Simulation summary

PbAgAsS4 (I-4); DFT (r2SCAN); average electron effective mass: 2.51 m_0
ordered Al0.5Ga0.5TaO4 (Cm); DFT-PBEsol (remark: doubtful); average electron effective mass: 1.33 m_0
CBrN (Pmmn), at p = 1.5 GPa; HSE06+D3 (remark: doubtful); average electron effective mass: 0.75 m_0
1T-PtS2 (P-3m1), +2.25% shear strain between [11-20] and [0001]; TASK (remark: doubtful); average electron effective mass: 0.35 m_0
ordered Sr0.5Ba0.5O2 (C2/m); AM05; average electron effective mass: 0.57 m_0
Tl2SCl4Br2 (I4/mmm); DFT-PBEsol; average electron effective mass: 0.43 m_0
C5H9NO6S (P-1); rVV10 (remark: doubtful); average electron effective mass: 4.13 m_0
lanthanum yttrium copper oxide La2YCu3O6 (C2/m); DFT-PBEsol (remark: doubtful); average electron effective mass: 0.75 m_0